DFT results

According to DFT-r2SCAN, the (001) surface plane of NiCu4Zn [C2] (remark: on (001), with the saddle 0.31 eV below the gas) has a dissociative adsorption barrier of gas-phase H2 (r2SCAN) of 0 eV.